Calculated properties

* nitrided SiO₂ layer on the basal faces of 4H-SiC, Si atom (bonded to 2 N at 1.79 to 1.82 Å and 2 C at 1.89 to 1.91 Å; 1.4 Å into the 4H-SiC from the interface at the C face (000-1) of 4H-SiC) in a stack: r2SCAN ΔSCF on HSE06 geometries (remark: atoms' shifts narrowly missed their lab check; one small model of the interface; the frozen core made Si's shifts 12% too large in test molecules) core-level Si 2p binding-energy shift (relative to the mean line inside the 4H-SiC) 1.15 eV
* SiO2 on Si(001) (model 3), Si atom (bonded to 1 O at 1.64 Å and 3 Si at 2.33 to 2.35 Å; 2.9 Å from the defect's centre; 2.4 Å into the Si from the interface) at a regular Si-Si bond with added F (charge 0; spin moment 1 μB; 0.5 Å into the Si from the interface) in a stack: HSE06 ΔSCF (remark: atoms' shifts narrowly missed their lab check; one small model of the interface; the mean of any spin-split line; the passivant doesn't stay bonded at the defect; the named bond stays whole, and another breaks; the frozen core made Si's shifts 12% too large in test molecules) core-level Si 2p binding-energy shift (relative to the same atom without the defect) 0.05 eV
* diamond cubic elemental silicon, Sb_Si–Zn_Si pair, charge -1, atom: Si with 1 Zn at 2.32 Å and 3 Si at 2.33 to 2.34 Å, 2.3 Å from the defect: r2SCAN ΔSCF (remark: such values missed their lab check; one k-point can split like atoms by about 0.3 eV; the frozen core may make Si's shifts 10 to 20% too large) core-level Si 2p binding-energy shift (relative to the perfect crystal) -1.00 eV, initial-state part of the Si 2p shift (relative to the perfect crystal) -0.98 eV, final-state (screening) part of the Si 2p shift (relative to the perfect crystal) -0.02 eV